Within TASK, tetragonal Ba4SnS5 (space group I4/m) (remark: doubtful) is found to have a m_e* of 0.31 m0.
A two-dimensional (2D) nanosheet of orthorhombic ScSeCl (space group Pmmn) (1-layer-thick film) was studied in HSE06+D3 (remark: doubtful: two programs disagree under rVV10), where its m_e* equals 1.54 m0.
monoclinic K2CaBr4 (space group C2/m) was studied in r2SCAN+D3(BJ)-ATM (remark: doubtful), where its m_e* equals 0.82 m0.
triclinic Ta2Te8ICl (space group P1) was studied in r2SCAN+D3(BJ), where its m_e* equals 0.67 m0.
A two-dimensional (2D) nanosheet of orthorhombic Pb3CdSSe3 (space group Imm2) (1-layer-thick film) was studied in optB88-vdW, where its m_e* equals 0.24 m0.
AgZnPSO3 (space group P1) was studied in HSE06, where its m_e* equals 0.37 m0.
A two-dimensional (2D) nanosheet of trigonal HfMo2O8 (space group P-3m1) (2-layer) was studied in rev-vdW-DF2, where its m_e* equals 0.69 m0.
monoclinic Sn2SiTe3S (space group Cm) was studied in HLE17, where its m_e* equals 0.63 m0.